Q: What does HSE give for an oxygen vacancy neighboring hafnium-site barium in baddeleyite-type hafnium dioxide (energetically preferred configuration in each charge state) (remark: not checked against measurements)?
A: The trace of the relaxation volume tensor for q = -2, E_F at the VBM is 13.7 Å³, the relaxation volume of the defect with charge -2, electron chemical potential at the CBM is 13.6 Å³, the sensitivity of the defect formation energy to biaxial tensile strain in the (001) plane, charge state -2, electron chemical potential at the VBM is -359 meV/% and the first derivative of the defect formation energy with respect to tensile strain, [100] uniaxial stress, q = -2, Fermi level pinned at the top of the valence band is -141 meV/%.